Formula & Space group & Method & Minimum waveguide pitch (two guides, λ = 1310 nm) [nm] \\
\hline
MgBe2N2 & P-3m1 & MPB, on r2SCAN with the gap of HSE06 & 2004 \\
tetragonal Al2CuAgSe4 & I-42m & MPB, on r2SCAN with the gap of HSE06 & 1363 \\
orthorhombic BeKPO4 & Pna21 & MPB, on r2SCAN with the gap of HSE06 & 5763 \\
orthorhombic Sr3As4 & Fdd2 & MPB, on r2SCAN with the gap of HSE06 & 873 \\
Cu2GaAlSe2S2 & C2 & MPB, on r2SCAN with the gap of HSE06 & 1309 \\
roquesite (InCuS2) & - & MPB, on r2SCAN with the gap of HSE06 & 1125 \\
monoclinic AgAcSe2 & P21/c & MPB, on r2SCAN with the gap of HSE06 & 1178 \\
CdI2-type MgBr2 & - & MPB, on r2SCAN with the gap of HSE06 & 2581 \\
Al5C3N & P63/mmc & MPB, on r2SCAN with the gap of HSE06 & 1356 \\
rhombohedral LuTlS2 & R-3m & MPB, on r2SCAN+rVV10 with the gap of HSE06 & 1246 \\
orthorhombic SnScCuS3 & Pnma & MPB, on r2SCAN with the gap of HSE06 & 937 \\
trigonal CaI2 & P-3m1 & MPB, on r2SCAN with the gap of HSE06 & 2232 \\
monoclinic NaAs & P21/c & MPB, on r2SCAN with the gap of HSE06 & 951 \\
trigonal Tl2Se & P31m & MPB, on r2SCAN with the gap of HSE06 & 681 \\
tetragonal InAuSe2 & I-42m & MPB, on r2SCAN with the gap of HSE06 & 1271 \\
rhombohedral ScKSe2 & R-3m & MPB, on r2SCAN with the gap of HSE06 & 1445 \\